Computed values

compound & space group & theory & remark & excess enthalpy over a mechanical mixture of P4/mmm Ti$_2$WAl and P4/mmm Nb$_2$WAl [meV atom⁻¹] \\
\hline
TiNb$_3$W$_2$Al$_2$ & I4mm & optB88-vdW & doubtful: it includes the strain energy of another functional's geometry & -18.37 \\